Calculated properties

Q: What does transition-state theory on rev-vdW-DF2//r2SCAN+rVV10 give for the reaction Mo(CO)6 → Mo(CO)5* + CO* at a full inhibitor layer of aniline (bound by aniline → C6H6N* + ½ H2; 4.5 per nm²) on pristine TiN(100) (surface cell area 1.78 nm², p = 10 Pa) (remark: not checked against measurements; from a constrained structure, not a true saddle; the inhibitors move aside, over an unknown barrier; with estimated vibrations)?
A: The Arrhenius activation energy at 250 °C, relative to the adsorbed state is 4.44 eV, the log10 k_fwd (k_fwd in s⁻¹, adsorbed reactant) at 250 °C is -32.1 and the log10 of the reactive uptake coefficient at 250 °C is -47.3.

Q: What does transition-state theory on rev-vdW-DF2//r2SCAN+rVV10 give for the reaction Ru(EtCp)2 → C14H17Ru* + H* (by C-H scission; Ru(EtCp)2 = bis(ethylcyclopentadienyl)ruthenium) at a full inhibitor layer of (dimethylamino)trimethylsilane (bound by SiMe3(NMe2) → SiC5H14N* + ½ H2; 1.9 per nm²) on pristine Cu(110) (surface cell area 1.08 nm², p = 10 Pa) (remark: not checked against measurements; with estimated vibrations)?
A: The Arrhenius activation energy at 250 °C, relative to the adsorbed state is 1.82 eV, the log10 k_fwd (k_fwd in s⁻¹, adsorbed reactant) at 250 °C is -3.9, the common logarithm of the rate coefficient for the reverse process (per second) at 250 °C is 4.9 and the log10 of the reactive uptake coefficient at 250 °C is -16.5.

Task: estimate the transition-state theory on rev-vdW-DF2//r2SCAN+rVV10 result for the reaction Rh(acac)3 → C15H20O6Rh* + H* (by C-H scission; Rh(acac)3 = tris(acetylacetonato)rhodium) on pristine Ru(0001) (surface cell area 1.57 nm², p = 10 Pa) (remark: this method missed its lab check on sticking probabilities; crowded by its periodic images; the adsorbed molecule has a nearly broken bond; with estimated vibrations).
Answer: Arrhenius activation energy at 250 °C, relative to the adsorbed state 0.82 eV and log10 k_fwd (k_fwd in s⁻¹, adsorbed reactant) at 250 °C 5.1

Q: What does transition-state theory on optB88-vdW//r2SCAN+rVV10 give for the reaction Ru(tmm)(CO)3 → Ru(tmm)(CO)2* + CO (Ru(tmm)(CO)3 = tricarbonyl(trimethylenemethane)ruthenium) on chlorinated monoclinic HfO2(-111), with 2.3 terminal Cl and 6.9 bridging Cl per nm² (1.31 nm² cell, gas at 10 Pa) (remark: r2SCAN+rVV10 missed its lab check on sticking probabilities; includes the strain of a crowded layer)?
A: The Arrhenius activation energy at 250 °C, relative to the adsorbed state is 1.75 eV, the log10 k_fwd (k_fwd in s⁻¹, adsorbed reactant) at 250 °C is -2.8, the common logarithm of the rate coefficient for the reverse process (per second) at 250 °C is 7.9 and the log10 of the reactive uptake coefficient at 250 °C is -14.8.

Q: What does transition-state theory on rev-vdW-DF2//r2SCAN+rVV10 give for the reaction AlH3(NMe3) → AlH3* + NMe3 (AlH3(NMe3) = trihydrido(trimethylamine)aluminium) at a full inhibitor layer of (dimethylamino)trimethylsilane (bound by SiMe3(NMe2) + H* → SiC3H9* + C2H7N; 2.8 per nm²), less one molecule per cell, on amorphous SiO2 with 4.1 OH/nm² (surface cell area 1.45 nm², p = 10 Pa) (remark: not checked against measurements; from a constrained structure, not a true saddle; one patch of a glass that a learned potential made; the products lie above the transition state; the slab has a lower form; with estimated vibrations)?
A: The Arrhenius activation energy at 250 °C, relative to the adsorbed state is 0.50 eV, the log10 k_fwd (k_fwd in s⁻¹, adsorbed reactant) at 250 °C is 7.9 and the log10 of the reactive uptake coefficient at 250 °C is -4.8.

Task: estimate the transition-state theory on optB88-vdW//r2SCAN+rVV10 result for the reaction C5H14NSi* + H2 → SiMe3(NMe2) + H* at a full inhibitor layer of (dimethylamino)trimethylsilane (bound by SiMe3(NMe2) → SiC5H14N* + ½ H2; 2.0 per nm²) on pristine W(110) (surface cell area 1.48 nm², p = 10 Pa) (remark: r2SCAN+rVV10 missed its lab check on layers' densities and losses; the saddle may be that of another motion).
Answer: Arrhenius activation energy at 250 °C, relative to the adsorbed state 0.27 eV, log10 k_fwd (k_fwd in s⁻¹, adsorbed reactant) at 250 °C 7.5, common logarithm of the rate coefficient for the reverse process (per second) at 250 °C 6.7 and log10 of the reactive uptake coefficient at 250 °C -4.3